DFT results

* Si3GeSn2 [Cm]: LDA formation energy 0.1 eV atom⁻¹
* GST124 [I-4m2]: PBEsol formation energy 0.0 eV atom⁻¹ [observed: GeSb2Te4 (phase not stated): formation enthalpy -92 kJ/mol, or -0.136 eV/atom]
* TaSbO5 [Pm]: PBE formation energy -1.9 eV atom⁻¹
* potassium niobium bismuth oxide (K2NbBiO6) [Fm-3m]: PBE (remark: doubtful: it includes the strain energy of another functional's geometry) formation energy -1.8 eV atom⁻¹
* Zn3S2Te [P3m1]: LDA formation energy -0.7 eV atom⁻¹
* molybdenum rhenium sulfide (MoReS4) [P-6m2]: r2SCAN+D3(BJ) formation energy -0.7 eV atom⁻¹
* Cs2Pb2Cl3I3 [Pmm2]: PBEsol (remark: doubtful: it includes the strain energy of another functional's geometry) formation energy -1.5 eV atom⁻¹
* titanium tungsten selenide (TiW2Se6) [R-3]: r2SCAN (remark: doubtful: it includes the strain energy of another functional's geometry) formation energy -0.6 eV atom⁻¹
* nickel platinum silicide (Ni4PtSi3) [R3]: r2SCAN formation energy -0.4 eV atom⁻¹
* HfTaCSi [R3m]: SevenNet-l3i5 (machine-learned potential) formation energy -0.7 eV atom⁻¹
* InGaPBi [Pmm2]: PET-OMat-S (machine-learned potential) formation energy 0.0 eV atom⁻¹
* W7Co [C2/m]: SevenNet-0 (machine-learned potential) (remark: not the ground state) formation energy 0.0 eV atom⁻¹